Simulation summary

[DD-PBE0 on HSE06 geometries] wurtzite AlN in P63mc, As on Al's site, charge +1, spin 1/2, about Cs symmetry, nucleus: N with 3 Al at 1.88 to 1.91 Å and 1 As at 2.04 Å, with the most spin (remark: this charge is never the stable one): isotropic ¹⁴N hyperfine coupling a = 77.4 MHz, axial ¹⁴N hyperfine coupling b (A∥ = a + 2b) = 13.0 MHz, quadrupole coupling eQVzz/h of ¹⁴N = 2.22 MHz, net spin on the atom (in its Voronoi cell) = 0.261 electrons
[DD-PBE0 on HSE06 geometries] β-N4Si3, vacant silicon site (Va_{Si}), charge 0, spin 1, about Cs symmetry, nucleus: N with 3 Si at 1.73 to 1.74 Å, 2.73 Å from the atom with the most spin, mean of 2 alike: isotropic ¹⁴N hyperfine coupling a = 1.70 MHz, axial ¹⁴N hyperfine coupling b (A∥ = a + 2b) = 1.06 MHz, quadrupole coupling eQVzz/h of ¹⁴N = -2.10 MHz, net spin on the atom (in its Voronoi cell) = 0.035 electrons
[DD-PBE0 on HSE06 geometries] wurtzite GaN, complex of a vacant gallium site and substitutional fluorine on the nitrogen site (Va_{Ga}–F_{N}), charge 0, spin 1/2, about C1 symmetry, nucleus: N with 4 Ga at 1.95 to 1.96 Å, 2.98 Å from the atom with the most spin: isotropic ¹⁴N hyperfine coupling a = 4.32 MHz, axial ¹⁴N hyperfine coupling b (A∥ = a + 2b) = 2.25 MHz, quadrupole coupling eQVzz/h of ¹⁴N = 0.11 MHz, net spin on the atom (in its Voronoi cell) = 0.039 electrons
[r²SCAN on HSE06 geometries] BN in F-43m, vacancy of N, charge 0, spin 1/2, about D2d symmetry, nucleus: N with 4 B at 1.56 to 1.60 Å, 1.6 Å from the atom with the most spin, mean of 4 alike (remark: in a test radical the isotropic part was over 25% off the all-electron value): isotropic ¹⁴N hyperfine coupling a = -1.95 MHz, axial ¹⁴N hyperfine coupling b (A∥ = a + 2b) = 0.32 MHz